First-principles data

TiN(100) (clean surface), reaction Hf(MeCp)2Me2 → C14H19Hf* + H* (by C-H scission, with the H going to the surface's N; Hf(MeCp)2Me2 = dimethylbis(methylcyclopentadienyl)hafnium), 1.78 nm² supercell; r²SCAN+rVV10; H–N separation at the saddle point for the bond that forms 1.27 Å; d_TS(C–H) of the bond cleaved in the reaction 1.44 Å; TS imaginary frequency (lower bound) 1155 cm^-1
non-crystalline TiO₂ with 4.1 OH groups per square nanometre and Mo(=NtBu)2(NMe2) grafted onto O by dimethylamine elimination between Mo(=NtBu)2(NMe2)2 and a surface O-H group, reaction Mo(NtBu)2(NMe2)* + H2 → MoH(NtBu)(NHtBu)(NMe2)* (with further changes of bonds), 1.46 nm² supercell; r²SCAN+rVV10 (remark: one patch of a glass that a learned potential made; other bonds change too; the precursor's own reaction is doubtful); H–N separation at the saddle point for the bond that forms 1.34 Å; Mo–H separation at the saddle point for the bond that forms 1.80 Å; transition-state distance of the cleaved H-H bond 1.13 Å; TS imaginary frequency (lower bound) 1162 cm^-1
bare cubic TaN(100), distorted, reaction Si(nPr)(OMe)3 → C6H15O3Si* + H* (by C-H scission, with the H going to the surface's N; Si(nPr)(OMe)3 = trimethoxy(propyl)silane), 1.54 nm² cell; r²SCAN+rVV10 (remark: a structure isn't fully relaxed; the ideal slab's distortion is peculiar to this cell); H–N separation at the saddle point for the bond that forms 1.28 Å; d_TS(C–H) of the bond cleaved in the reaction 1.51 Å; TS imaginary frequency (lower bound) 1305 cm^-1
clean Mo(110) surface, reaction C4H10N* + H2 → BuNH2 + H* at a full inhibitor layer of butylamine (bound by BuNH2 → C4H10N* + ½ H2; 5.9 per nm²), 1.54 nm² supercell; r²SCAN+rVV10; H–N separation at the saddle point for the bond that forms 1.30 Å; transition-state distance of the cleaved H-H bond 2.94 Å; N-Mo interatomic distance at the TS geometry (shorter of two bonds broken in the reaction) 2.24 Å; longer of the two scissile N–Mo bond lengths in the TS geometry 2.50 Å; TS imaginary frequency (lower bound) 1224 cm^-1; zero-point energy correction to the transition-state energy relative to the separated reactants 0.05 eV
amorphous Ta2O5 with 4.7 OH per nm², carrying the product of O-H* + Mo(NMe2)4 → O-Mo(NMe2)3* + HNMe2 (with further changes of bonds), reaction Mo(NMe2)2(NMe2·H)* + H2 → MoH(NMe2)(NMe2·H)* + HNMe2, 1.27 nm² supercell; r²SCAN+rVV10 (remark: one patch of a glass that a learned potential made; the precursor's own reaction is doubtful; the slab has a lower form); H–N separation at the saddle point for the bond that forms 1.43 Å; Mo–H separation at the saddle point for the bond that forms 2.00 Å; transition-state distance of the cleaved H-H bond 0.98 Å; d_TS(Mo–N) of the bond cleaved in the reaction 2.17 Å; TS imaginary frequency (lower bound) 1078 cm^-1; zero-point energy correction to the transition-state energy relative to the separated reactants 0.10 eV
wurtzite CoO(0001) with 5.7 bridging OH per nm² (a model of cobalt's native oxide), carrying the product of O-H* + Mo(NtBu)2(NMe2)2 → O-Mo(NtBu)2(NMe2)* + HNMe2, reaction Mo(NtBu)2(NMe2)* + H2 → MoH(NtBu)(NHtBu)(NMe2)*, 1.40 nm² supercell; r²SCAN+rVV10 (remark: the reference surface relaxed to a lower form); H–N separation at the saddle point for the bond that forms 1.34 Å; Mo–H separation at the saddle point for the bond that forms 1.87 Å; transition-state distance of the cleaved H-H bond 1.09 Å; TS imaginary frequency (lower bound) 1195 cm^-1
OH-terminated hexagonal La₂O₃(0001) at a coverage of 10.0 OH nm⁻², reaction C6H6N* + H* → aniline at a full inhibitor layer of aniline (bound by aniline + OH* → C6H6N* + H2O; 3.3 per nm²), 1.20 nm² supercell; r²SCAN+rVV10 (remark: the slab has a lower form; the surface has many forms, and lower ones may exist); H–N separation at the saddle point for the bond that forms 1.23 Å; d_TS(O–H) of the bond cleaved in the reaction 1.29 Å; N-La interatomic distance at the TS geometry (shorter of two bonds broken in the reaction) 2.94 Å; longer of the two scissile N–La bond lengths in the TS geometry 3.04 Å; d_TS(C–La) of the bond cleaved in the reaction 3.23 Å; TS imaginary frequency (lower bound) 854 cm^-1
amorphous Si3N4 with 4.3 NH2 and 4.3 NH per nm², carrying the product of N-H* + Ru(dmpd)2 → N-Ru(dmpd)* + Hdmpd, reaction Ru(dmpd)* + H2 → RuH(dmpd)* + H* (with that H on an atom that held the fragment), 1.16 nm² cell; r²SCAN+rVV10 (remark: one patch of a glass that a learned potential made; the precursor's own reaction is doubtful; the slab has a lower form); H–N separation at the saddle point for the bond that forms 1.42 Å; Ru–H separation at the saddle point for the bond that forms 1.77 Å; transition-state distance of the cleaved H-H bond 1.01 Å; TS imaginary frequency (lower bound) 1066 cm^-1; zero-point energy correction to the transition-state energy relative to the separated reactants 0.11 eV
Si(100)-(2×1) surface with one NH₂ and one H per dimer and all NH₂ groups aligned on one side of the row, reaction Si-H* + HfCp(NMe2)3 → Si-Hf(C5H5)(NMe2)2* + HNMe2 (HfCp(NMe2)3 = (cyclopentadienyl)tris(dimethylamido)hafnium), 1.18 nm² supercell; r²SCAN+rVV10; H–N separation at the saddle point for the bond that forms 1.33 Å; Hf–Si separation at the saddle point for the bond that forms 4.62 Å; d_TS(Si–H) of the bond cleaved in the reaction 1.85 Å; TS imaginary frequency (lower bound) 989 cm^-1
disordered RuO₂ adlayer on Ru(0001) with surface OH coverage of 3.8 per nm² (model of native RuOx on Ru), reaction O-H* + Ti(NMe2)4 → O-Ti(NMe2)3* + HNMe2 (Ti(NMe2)4 = tetrakis(dimethylamido)titanium), 1.57 nm² supercell; r²SCAN+rVV10 (remark: a structure isn't fully relaxed; one patch of a glass that a learned potential made); H–N separation at the saddle point for the bond that forms 1.52 Å; Ti–O separation at the saddle point for the bond that forms 1.96 Å; d_TS(O–H) of the bond cleaved in the reaction 1.10 Å; d_TS(Ti–N) of the bond cleaved in the reaction 2.07 Å; TS imaginary frequency (lower bound) 578 cm^-1; zero-point energy correction to the transition-state energy relative to the separated reactants 0.09 eV